crystal; symmetry; system; experimental value; theory; result
CsCl-type CdLa; #221; -; -; DFT-r2SCAN; "mass density 6.88 g/cm³; formation energy with respect to competing phases -33 meV per atom; E_coh per atom 2.87 eV atom⁻¹; density of states at the Fermi energy 0.99 per eV per atom"
L21 Co2GeZn; -; -; -; r2SCAN+rVV10; formation energy from the elements -0.1 eV atom⁻¹
BaPPb (0 0 1); #129; -; -; DFT-r2SCAN; surface energy 0.4 J m⁻²
N4ThY4; #87; -; -; DFT-r2SCAN; "crystal elongation from the Wulff construction 1; equilibrium crystal shape (ECS) flatness 1.12; Wulff area ratio A_{hkl}/A_total for the dominant form 54 %; average surface energy γ_avg of the Wulff particle 1.07 J m⁻²; E_f of a 5 nm nanoparticle -1.464 eV atom⁻¹; sphericity of the Wulff shape 0.83"
Cu3Ga; #194; -; -; DFT-r2SCAN; average volume per atom 12 Å3/atom
Hg3MgTe4; #215; -; -; r2SCAN+rVV10; average volume per atom 34 Å3/atom
C15 Ir2U (1 0 0); -; -; -; RPBE; "E_ads(H) from RPBE -0.58 eV; E_ads(S) from RPBE -2.026 eV; RPBE adsorption energy of H relative to that of S 1.44 eV"
CdF6Zr (10-11); #148; -; -; r2SCAN+rVV10; surface energy 0.6 J m⁻²
S5Sn4; #87; -; -; r2SCAN+rVV10; B_0 54 GPa
Hf3O4Zr9; #155; -; -; r2SCAN+rVV10; average volume per atom 18 Å3/atom
BaGa2GeSe6; P1; -; BaGa2GeSe6 (trigonal, R3): density 5.201 g/cm³ (X-ray density); r2SCAN+rVV10; "mass density 5.15 g/cm³; formation energy with respect to competing phases -6 meV per atom; E_coh per atom 3.84 eV atom⁻¹"
CaCu3Ru4O12; Im-3; (211) surface; -; DFT-r2SCAN; surface energy 1.5 J m⁻²